DFT results

We ran r2SCAN on Mg5AgZn2 (Fmmm) and found that its unit-cell edge length a is 9.976 Å, its b lattice parameter is 9.976 Å and its cell length c is 12.46 Å. When Bi substituting for Sn in kesterite Cu2ZnSnSe4 (I-4) (1 in 4) is calculated with r2SCAN, the unit-cell edge length a is 5.724 Å, the cell length c is 11.44 Å, the average bond length at the dopant site (4 nearest neighbors) is 2.759 Å and the volume change per atom is 1.301 %. When a Li atom occupying a Cu lattice site (LiCu) (site 2 of 5) in Ag2 Cu5 Ni1 (R3m) (doped with 5% lithium) is calculated with r2SCAN (remark: doubtful: the k-mesh, or the interpolation on it, may be too coarse), the unit-cell edge length a is 2.661 Å and the cell length c is 50.71 Å. We ran HSE06 on Ca1 La2 O6 Zr1 (P2_1/c) and found that its unit-cell edge length a is 5.779 Å, its b lattice parameter is 6.002 Å and its cell length c is 10.16 Å. We ran r²SCAN+rVV10 on Co1 I1 Te1 (Pmmn) and found that its unit-cell edge length a is 3.772 Å, its b lattice parameter is 5.052 Å, its cell length c is 8.275 Å, its mass density is 6.602 g/cm³, its ⟨d_NN⟩ is 2.549 Å and its mean spacing of neighbouring layers is 8.275 Å. When Au substituting for Ir (next to 4 Ir, 6 Ta and 2 W) in Ta3WIr4 (Pmmm) (1 in 16) is calculated with r2SCAN, the unit-cell edge length a is 3.907 Å, the b lattice parameter is 3.989 Å, the cell length c is 8.039 Å, the average bond length at the dopant site (12 nearest neighbors) is 2.837 Å and the volume change per atom is 0.390 %. We ran r2SCAN on Hg2Zn3Se3Te2 (R3m) and found that its unit-cell edge length a is 4.263 Å, its cell length c is 52.74 Å, its mass density is 6.540 g/cm³, its ⟨d_NN⟩ is 2.572 Å and its minimum distance between any two atoms is 2.446 Å. When Ti substituting for Sc in ScIrAu2 (P4/mmm) (1 in 8) is calculated with r2SCAN, the unit-cell edge length a is 3.981 Å, the cell length c is 4.174 Å, the average bond length at the dopant site (12 nearest neighbors) is 2.827 Å and the volume change per atom is -0.378 %.